First-principles data

1. bare anatase TiO2(101), reaction SiMe3(NMe2) → SiMe3* + NMe2* (dissociative adsorption), 1.16 nm² cell: HSE06-D3(BJ)//r2SCAN+rVV10 (remark: r2SCAN+rVV10 missed its lab check on barriers) Ea (relative to the adsorbed state) 0.75 eV, transition state energy with respect to the isolated reactants -0.63 eV, energy barrier of the reverse step 0.82 eV, overall reaction barrier, maximum energy rise from any state to a subsequent state 0.75 eV